1. Cu(111)–lithiophosphate-type Li₃PO₄(010) interface: r2SCAN+rVV10 (remark: this method failed a lab check: a work of adhesion's change between two substrates) work of separation 0.60 J/m², work of adhesion (at most twice the metal's surface energy) 0.60 J/m², contact angle 133 degrees
2. P63/mmc BN(0001) on F-43m GaSb(110): r2SCAN+rVV10 work of separation 0.23 J/m², shortest distance across 3.55 Å, interface dipole -0.21 eV
3. Li(110)–V-terminated aluminium diboride-type VB₂(0001) interface: r2SCAN+rVV10 work of separation 2.13 J/m², work of adhesion (at most twice the metal's surface energy) 1.10 J/m², contact angle 0 degrees, spacing 2.41 Å
4. Ir(111) on V-ended VB2(0001) (aluminium diboride structure): r2SCAN+rVV10 work of separation 6.22 J/m², work of adhesion (at most twice the metal's surface energy) 5.81 J/m², contact angle 0 degrees, spacing 2.15 Å